With LDA, we obtain for a 2D slab of SnPt3S2Se6 a formation energy of -0.32 eV/atom. With LDA, we obtain for a TiMo(100) slab in Cmmm (9.5 Å film) (remark: doubtful: it includes the strain energy of another functional's geometry) a surface energy of 2.83 J/m2.